Calculated properties

HSE12s predicts that a (010) slab of ZnCsAs (space group C2/m, monoclinic) (4.2 Å thick) has an ionization energy of 3.35 eV. HSE06 hybrid DFT predicts that the (110) surface of MgCdSSe (space group Pmn21) (10.8 Å film) has an ionization energy of 6.62 eV. r2SCAN meta-GGA gives a (100) slab of ordered In0.5Al0.5Se (space group P-1, triclinic) (9.9 Å thick) an ionization energy of 5.03 eV. vdW-DF3-opt2 gives a sheet of ZrPt2S6 (space group C2/m) (2 layers) (remark: doubtful: the cells may differ in a second way, such as a distortion that only some of them made, so their differences needn't come from the stated change) an ionization energy of 6.18 eV. DFT-LDA gives a (010) slab of zirconia (space group C2/m, monoclinic) (11.8 Å thick) an ionization energy of 6.86 eV. HSE06 hybrid DFT gives a (11-20) slab of In4CdSb4S (space group R3m, rhombohedral) (6.8 Å thick) an ionization energy of 5.09 eV. GGA-PBEsol gives a (010) slab of ZnCu2SiO4 (space group C2/m, monoclinic) (5.6 Å thick) an ionization energy of 5.20 eV. r2SCAN meta-GGA predicts that a (100) slab of SnAg2Te3 (space group Cmc2_1, orthorhombic) (20.2 Å thick) has an ionization energy of 4.96 eV. MS1 predicts that a free-standing 2D crystal of ordered Hf0.5Zr0.5SSe (space group P2_1/m, monoclinic) (4L) has an ionization energy of 6.09 eV. HISS predicts that a (001) slab of ordered Mg0.5Zn0.5S (space group Pnma, orthorhombic) (20.6 Å thick) has an ionization energy of 6.70 eV. PBEsol+D3 gives a (100) slab of Hg3SeTe2 (space group I-4m2, tetragonal) (6.8 Å thick) an ionization energy of 4.89 eV. r2SCAN+D3(BJ) gives a free-standing 2D crystal of Ga3SeS2 (space group Cm, monoclinic) (thickness 1 layer) (remark: doubtful) an ionization energy of 6.18 eV.